C3Ge3Mo4Nb2 (space group C2/c, No. 15) by r2SCAN -> volume per atom 14 Å3/atom
zirconium copper germanide ZrCuGe (space group Pnma, No. 62) by r2SCAN (remark: metallic, and in good metals electrons carry most of the heat) -> electronic thermal conductivity κ_e at 300 K estimated using the Wiedemann-Franz law 21 W/m·K, bulk-to-shear modulus ratio 1.85, speed of longitudinal sound waves 5.66 km s⁻¹, transverse wave speed c_T 3.17 km s⁻¹, mean acoustic wave velocity 3.53 km s⁻¹, Debye temperature 416 K, minimum lattice thermal conductivity 1.0 W/m·K